Calculated properties

Ni(111) surface under thermal ALD of Ni with Ni(CH2CHCH2)2, HI and H2 supplied in turn, doses: 10 Pa for 2 s then 100 Pa for 10 s then 100 Pa for 10 s, with 5 s purges / a mean-field microkinetic model on r2SCAN+rVV10//rev-vdW-DF2 (worse than guessing on published processes) (remark: this model missed its lab check; the model has no sink for the precursor's carbon, so any that stays limits growth) / ALD window start temperature (temperature scan 50 to 400 °C): 175 °C
wurtzite GaN (P63mc), F on N's site next to Sn on Ga's site, in its lowest form at each charge / DD-r2SCAN (remark: not checked against measurements) / relaxation volume (charge state +1, electron reservoir at the VBM): 10.8 Å³ / relaxation volume ΔV_rel of the +1 charge state, Fermi energy at the conduction band edge: 16.9 Å³ / ∂E^f/∂ε_biax, (001) plane, tensile ε > 0, q = +1, EF = VBM: -253 meV/% / lowest slope of formation energy vs. tensile strain among defect orientations, uniaxial stress along [100], charge +1, Fermi level at the valence band maximum: -97 meV/% / maximum strain derivative of the defect formation energy over orientations, uniaxial tension along [100], charge state +1, Fermi level at the VBM: -62 meV/%
zinc-blende BP (F-43m), interstitial Ta, charge +1, no free-carrier scattering / r2SCAN + T-matrix and Boltzmann transport (remark: this method missed its lab check on dopants that give free carriers) / 300 K lattice thermal conductivity at a defect density of 1E17 cm-3: 460 W m⁻¹ K⁻¹ / lattice thermal conductivity κL (300 K, 1e18 defects/cm³): 395 W m⁻¹ K⁻¹ / kL (300 K, defect conc. 1e19 cm⁻³): 229 W m⁻¹ K⁻¹ / lattice heat conductivity for 1 × 10²⁰ defects per cubic centimetre at 300 K: 74.4 W m⁻¹ K⁻¹
gaseous Co(acac)(CO), name: (acetylacetonato)(carbonyl)cobalt / G0W0@ωB97X-D3(BJ)//ωB97X-D3(BJ) (remark: not checked against measurements) / ionization energy of occupied level 7, counted from the highest, degenerate levels grouped: 9.3 eV / ionization energy of occupied level 8, counted from the highest, degenerate levels grouped: 9.3 eV / ionization energy of occupied level 9, counted from the highest, degenerate levels grouped: 9.7 eV / ionization energy of occupied level 10, counted from the highest, degenerate levels grouped: 10.0 eV / ionization energy of occupied level 11, counted from the highest, degenerate levels grouped: 10.2 eV / ionization energy of occupied level 12, counted from the highest, degenerate levels grouped: 10.7 eV
hexagonal elemental ruthenium (No. 194), C-N interstitial pair, 96-site supercell / RPBE on rescaled r2SCAN geometries (remark: not checked against measurements; may not be converged with the k-mesh) / binding energy Eb in the most energetically favorable arrangement identified (positive values indicate attraction): 0.035 eV
SiC (F-43m), Ge on Si's site at the Si core of the Lomer edge dislocation, Burgers vector 1/2⟨110⟩, line along ⟨110⟩, glide plane (001), core structure: 5/7 ring, one defect per 12.3 Å of line / r²SCAN (remark: the crystal between the cell's cores is strongly sheared) / nearest-neighbour distance of Ge in the bulk, charge state 0: 1.96 angstrom / net charge on the germanium atom from Löwdin population analysis, for the bulk defect with total charge 0: 0.88 e / ΔV_rel (bulk, q = 0): 3.0 Å³
single adatom of Ni at a step of type A (square microfacet) on Cu(111) / transition-state theory on RPBE with r2SCAN+rVV10's prefactor (remark: the same calculation in r2SCAN+rVV10 missed its lab check on barriers) / hop frequency per pathway for crossing the descending step at 25 °C: 9.4 s⁻¹ / hop frequency per pathway for crossing the descending step at 100 °C: 1900 s⁻¹ / hop frequency per pathway for crossing the descending step at 250 °C: 760000 s⁻¹ / hop frequency per pathway for crossing the descending step at 400 °C: 2.1e+07 s⁻¹
elemental silicon, palladium interstitial, neutral, 1e20 defects/cm³ / r2SCAN + T-matrix and Boltzmann transport (remark: this method missed its lab check; rough, as an atom is too loosely held to be harmonic) / mean phonon scattering rate at 1 THz due solely to defect-induced IFC changes: 0.53 ns⁻¹ / mean phonon scattering rate at 1.5 THz due solely to defect-induced IFC changes: 3.8 ns⁻¹ / mean phonon scattering rate at 2 THz due solely to defect-induced IFC changes: 25 ns⁻¹ / mean phonon scattering rate at 3 THz due solely to defect-induced IFC changes: 280 ns⁻¹ / mean phonon scattering rate at 4 THz due solely to defect-induced IFC changes: 120 ns⁻¹ / mean phonon scattering rate at 6 THz due solely to defect-induced IFC changes: 40 ns⁻¹